formula & space group & functional & result \\
\hline
tetragonal B2 Fe2 Gd1 & I4/mmm & DFT-r2SCAN & shortest Fe–B bond length 2.06 Å; shortest Gd–B bond length 2.84 Å \\
Ti4NbTe8 & C2/m & r2SCAN+rVV10 & shortest Ti–Te bond length 2.71 Å; shortest Nb–Te bond length 2.81 Å \\